First-principles data

compound & symmetry & system & functional & remark & formation energy [eV] \\
\hline
Y$_3$Al$_2$ & P4/mbm & neutral Al-site vacancy (VAl), 30-atom cell, Y-rich & PET-OMat-S (machine-learned potential) & - & 0.80 \\
Y$_3$Sc$_2$ & R$\bar{3}$m & neutral Sc-site vacancy (VSc), 35-atom cell, Y-rich & r2SCAN+SOC & doubtful: it includes the strain energy of another functional's geometry & 1.96 \\
CrCo$_3$ & P6$_3$/mmc & neutral Co on the Cr site (CoCr), 24-atom cell, Co-rich & MACE-MPA-0 (machine-learned potential) & - & 0.30 \\
Pb$_6$SnSSe$_6$ & Cm & neutral Pb-site vacancy (VPb) (site 4 of 6), 42-atom cell, from the pure elements & DFT-r2SCAN & - & 1.88 \\
Zr$_2$Pt$_9$Sn & P4/mmm & neutral Pt-site vacancy (VPt) (site 2 of 4), 24-atom cell, from the pure elements & GAM & doubtful: it includes the strain energy of another functional's geometry & 2.59 \\
Ti$_5$Hf$_2$C$_2$N$_5$ & P$\bar{1}$ & neutral N-site vacancy (VN) (next to 3 Hf and 3 Ti), 28-atom cell, from the pure elements & DFT-r2SCAN & doubtful & 3.30 \\
NiAuSn$_4$ & P4/mmm & neutral Sn on the Au site (SnAu), 24-atom cell, from the pure elements & SevenNet-0 (machine-learned potential) & - & 0.83 \\
Cu$_2$In$_2$SiS$_6$ & Cc & neutral Cu-site vacancy (VCu) (site 1 of 2), 44-atom cell, from the pure elements & SevenNet-l3i5 (machine-learned potential) & - & 0.33 \\
BaZrIr & P4/nmm & neutral Ir on the Zr site (IrZr), 24-atom cell, from the pure elements & DFT-r2SCAN & - & 1.37 \\
Mg2RhSi & P63/mmc & neutral Mg vacancy, 32-atom cell, from the pure elements & DFT-HSE06 & doubtful: it includes the strain energy of another functional's geometry & 1.27 \\
Au$_{12}$CuIn$_3$ & Amm2 & neutral In-site vacancy (VIn) (site 2 of 2), 32-atom cell, from the pure elements & DFT-HSE06 & doubtful: it includes the strain energy of another functional's geometry & 1.25 \\
BaSb & P-62m & neutral Sb vacancy (site 1 of 2), 36-atom cell, Ba-rich & DFT-HSE06 & doubtful: it includes the strain energy of another functional's geometry & -0.57 \\
BaSrSiO$_4$ & P2$_1$/m & neutral Sr-site vacancy (VSr), 28-atom cell, from the pure elements & DFT-HSE06 & doubtful: it includes the strain energy of another functional's geometry & 9.38 \\
TiSn$_3$S$_6$Se$_2$ & C2 & neutral S on the Sn site (SSn) (next to 4 S and 2 Se), 24-atom cell, from the pure elements & SevenNet-0 (machine-learned potential) & - & 2.12 \\
AgTeF6 & Fm-3m & neutral F vacancy, 32-atom cell, from the pure elements & DFT-r2SCAN & - & 1.78 \\
La$_4$Zr$_3$O$_{12}$ & R$\bar{3}$ & neutral O-site vacancy (VO) (3-fold site), 38-atom cell, from the pure elements & r2SCAN+D3(BJ)-ATM & - & 6.74 \\